DFT results

formula  functional  remark  result
coherently strained Pt film on bare cubic TaN(100)  PBEsol  the same calculation in r2SCAN+rVV10 missed its lab check on wetting; the program warned about an electronic state; depends on the slab's thickness, as the crystal is unstable; includes a change of the substrate itself; a soft, vacancy-free slab, unlike the real crystal; the slab's layers can slide, which moves energies by 0.2 eV  −E_ads per atom for the first monolayer, relative to free atoms (positive = bound) 6.10 eV
Fe(100) substrate with a pseudomorphic V coating  rev-vdW-DF2  the same calculation in r2SCAN+rVV10 missed its lab check on wetting; the program warned about an electronic state  −E_ads per atom for the first monolayer, relative to free atoms (positive = bound) 5.65 eV
Pd(111) substrate with a pseudomorphic Nb coating  PBEsol  the same calculation in r2SCAN+rVV10 missed its lab check on wetting; the program warned about an electronic state  −E_ads per atom for the first monolayer, relative to free atoms (positive = bound) 7.54 eV
Pd(111) substrate with a pseudomorphic Co coating  r2SCAN+rVV10  this method missed its lab check on wetting; the program warned about an electronic state; the slab's magnetism may be an artefact  −E_ads per atom for the first monolayer, relative to free atoms (positive = bound) 4.46 eV; energy cost per atom of placing the first monolayer in the second layer, with the substrate's top layer above it -0.57 eV
Ta(110) substrate with a pseudomorphic V coating  PBEsol  the same calculation in r2SCAN+rVV10 missed its lab check on wetting; the program warned about an electronic state  −E_ads per atom for the first monolayer, relative to free atoms (positive = bound) 5.72 eV
Re(0001) substrate with a pseudomorphic Ni coating  rev-vdW-DF2  the same calculation in r2SCAN+rVV10 missed its lab check on wetting; the program warned about an electronic state  −E_ads per atom for the first monolayer, relative to free atoms (positive = bound) 5.04 eV
pseudomorphic V on single-layer MoS2  rev-vdW-DF2  the same calculation in r2SCAN+rVV10 missed its lab check on wetting; the program warned about an electronic state  −E_ads per atom for the first monolayer, relative to free atoms (positive = bound) 4.00 eV
Rh(110) substrate with a pseudomorphic Ni coating  rev-vdW-DF2  the same calculation in r2SCAN+rVV10 missed its lab check on wetting; the program warned about an electronic state  −E_ads per atom for the first monolayer, relative to free atoms (positive = bound) 4.98 eV
Al(111) substrate with a pseudomorphic Pd coating  RPBE  the same calculation in r2SCAN+rVV10 missed its lab check on wetting  −E_ads per atom for the first monolayer, relative to free atoms (positive = bound) 3.95 eV; energy cost per atom of placing the first monolayer in the second layer, with the substrate's top layer above it -0.43 eV
Ti(0001) substrate with a pseudomorphic Pd coating  RPBE  the same calculation in r2SCAN+rVV10 missed its lab check on wetting; the slab's magnetism may be an artefact  −E_ads per atom for the first monolayer, relative to free atoms (positive = bound) 4.39 eV; energy cost per atom of placing the first monolayer in the second layer, with the substrate's top layer above it 0.63 eV
pseudomorphic Co film on the bare MgO(100) surface  r2SCAN+rVV10  this method missed its lab check on wetting  −E_ads per atom for the first monolayer, relative to free atoms (positive = bound) 2.64 eV
Cu(111) substrate with a pseudomorphic Pd coating  r2SCAN+rVV10  this method missed its lab check on wetting  −E_ads per atom for the first monolayer, relative to free atoms (positive = bound) 4.44 eV; energy cost per atom of placing the first monolayer in the second layer, with the substrate's top layer above it 0.13 eV
Au(100) substrate with a pseudomorphic Pd coating  r2SCAN+rVV10  this method missed its lab check on wetting  −E_ads per atom for the first monolayer, relative to free atoms (positive = bound) 4.18 eV; energy cost per atom of placing the first monolayer in the second layer, with the substrate's top layer above it -0.49 eV
pseudomorphic Ni on clean Ti-terminated TiN(111)  rev-vdW-DF2  the same calculation in r2SCAN+rVV10 missed its lab check on wetting; the program warned about an electronic state; the slab's magnetism may be an artefact  −E_ads per atom for the first monolayer, relative to free atoms (positive = bound) 5.15 eV
Ir(100) substrate with a pseudomorphic Nb coating  rev-vdW-DF2  the same calculation in r2SCAN+rVV10 missed its lab check on wetting; the program warned about an electronic state  −E_ads per atom for the first monolayer, relative to free atoms (positive = bound) 7.88 eV
Ir(111) substrate with a pseudomorphic Pt coating  rev-vdW-DF2  the same calculation in r2SCAN+rVV10 missed its lab check on wetting; the program warned about an electronic state  −E_ads per atom for the first monolayer, relative to free atoms (positive = bound) 6.26 eV